Computed values

B2 RhAl
functional: DFT-PBEsol
(ρλ)_avg over directions: 16.86 10⁻¹⁶ Ω m²
Hill-averaged Poisson ratio: 0.301
longitudinal acoustic velocity (polycrystalline average): 6.437 km s⁻¹
S-wave velocity of the polycrystalline material: 3.436 km s⁻¹
elastic-constant Debye temperature T_D: 482.9 K

2H-vanadium diselenide [P6₃/mmc, hexagonal]
functional: PBE+D3(BJ)
(ρλ)_avg over directions: 43.68 10⁻¹⁶ Ω m²
product of resistivity and electron mean free path in the ab plane: 37.62 10⁻¹⁶ Ω m²
ρ_0λ along c: 64.44 10⁻¹⁶ Ω m²

Bi₂Fe₂Sr [I4/mmm, tetragonal]
functional: DFT-PBEsol
(ρλ)_avg over directions: 21.99 10⁻¹⁶ Ω m²
product of resistivity and electron mean free path in the ab plane: 15.77 10⁻¹⁶ Ω m²
ρ_0λ along c: 104.6 10⁻¹⁶ Ω m²

AlB2-type niobium diboride [P6/mmm, hexagonal]
functional: DFT-PBEsol
(ρλ)_avg over directions: 6.040 10⁻¹⁶ Ω m²
product of resistivity and electron mean free path in the ab plane: 6.195 10⁻¹⁶ Ω m²
ρ_0λ along c: 5.753 10⁻¹⁶ Ω m²
Hill-averaged Poisson ratio: 0.204
longitudinal acoustic velocity (polycrystalline average): 9.281 km s⁻¹
S-wave velocity of the polycrystalline material: 5.660 km s⁻¹